Simulation summary

Task: estimate the GFN1-xTB (tight binding) result for ordered Hf₀.₂₅Ti₀.₇₅O₂ (space group #12) (+1.5% strain along [001], no Poisson relaxation) (remark: doubtful).
Answer: effective mass of electrons 1.35 m0

Q: What does DFT (PBEsol) give for Y4GaN5 (space group R3m)?
A: The effective mass of electrons is 0.22 m0.

Task: estimate the DFT (PBEsol) result for ordered CsCl₀.₅Br₀.₅ (space group #166).
Answer: effective mass of electrons 0.38 m0

Task: estimate the DFT (r2SCAN) result for SrTi₂B₂O₇ (space group #155) (remark: doubtful).
Answer: effective mass of electrons 4.56 m0

Task: estimate the BLYP result for ZrSi2O6 (space group C222) (at 4 GPa).
Answer: effective mass of electrons 0.58 m0

Q: What does DFT (PBEsol) give for Si3GeO8 (space group C2)?
A: The effective mass of electrons is 0.59 m0.

Q: What does DFT (PBEsol) give for Rb₂SnCl₆ (rubidium hexachlorostannate) (space group #225) (under 1 GPa pressure)?
A: The effective mass of electrons is 0.43 m0.

Task: estimate the DFT (PBE) result for ordered Hf₀.₇₅Zr₀.₂₅O₂ (space group #115).
Answer: effective mass of electrons 1.05 m0

Task: estimate the PBE+D3 result for Sb2O2BrI (space group P4mm).
Answer: effective mass of electrons 0.36 m0

Q: What does DFT (PBEsol) give for SnGeSi₂O₈ (space group #71) (under 9 GPa pressure)?
A: The effective mass of electrons is 0.33 m0.

Q: What does DFT (PBE) give for NaPSeTe (space group #160)?
A: The effective mass of electrons is 0.14 m0.

Task: estimate the rev-vdW-DF2 result for SnGe7S2Se6 (space group Pm).
Answer: effective mass of electrons 0.24 m0